Simulation summary

| Compound | Theory | Remark | Result |
|---|---|---|---|
| Fm-3m NaBr(100) on P63mc InN(11-20) | r2SCAN+rVV10 with HSE06 band edges | - | valence offset (film less substrate) -1.92 eV; conduction offset (film less substrate) 2.73 eV |
| junction between SrZrO₃ and Y₀.₅La₀.₅LuO₃, (001) orientation, at the in-plane lattice constant of SrZr₀.₂₅Sn₀.₇₅O₃ | a dielectric-dependent hybrid with spin–orbit coupling | this method failed a lab check: barrier for electrons | electron barrier from the first layer into the second 1.54 eV |
| film of P6/mmm LaZn₅(11-21) on P4₁2₁2 Ti₅Si₄(101) | r2SCAN+rVV10 | - | work of separation 2.72 J/m²; shortest distance across 2.33 Å; contact potential -0.984 eV |
| film of Cmcm NiB(111) on Pmc2₁ AlGaN₂(110) [wurtzite (10-10)], lattice match 2 | r2SCAN+rVV10 | this method failed a lab check: work of separation | work of separation 2.46 J/m² |
| film of Fm-3m NdSe(100) on F-43m AlSb(110) | r2SCAN+rVV10 | - | shortest distance across 3.17 Å; interface dipole -2.11 eV |
| NiGe/Si(110) Schottky contact | r2SCAN with HSE06 band edges | - | electron barrier 0.570 eV; hole barrier 0.549 eV |
| I4/mmm La₂O₂Te(103)/F-43m GaSb(110) heterointerface | r2SCAN+rVV10 with HSE06 band edges | - | valence offset (film less substrate) -1.15 eV; conduction offset (film less substrate) 0.853 eV |
| I4/mmm Bi₂O₂Se(101)/P6₃/mmc TlInS₂(0001) heterointerface | r2SCAN+rVV10 with HSE06 band edges | - | valence offset (film less substrate) -1.01 eV; conduction offset (film less substrate) -0.850 eV |
| film of R32 Ni₃Se₂(01-12) on R-3c Ba₃W₂O₉(01-12) | r2SCAN+rVV10 | - | shortest distance across 1.98 Å; interface dipole 0.555 eV |
| monolayer SnO on PtTe | r2SCAN+rVV10 with HSE06 band edges | this method failed a lab check: a barrier's change between two contacts, against spectra | electron barrier 2.36 eV; hole barrier 1.63 eV |
| P-43n Ag3PO4(100) on Pm-3m BaSnO3(100), fit 2 | r2SCAN+rVV10 with HSE06 band edges | - | valence offset (film less substrate) 0.816 eV; conduction offset (film less substrate) 0.000989 eV |
| junction between AlP and GaAs, (110) orientation, at the in-plane lattice constant of GaAs | HSE06 with spin–orbit coupling | - | electron barrier from the first layer into the second 0.179 eV; hole barrier from the first layer into the second -0.923 eV; calculated first layer's gap 2.05 eV; calculated second layer's gap 1.30 eV |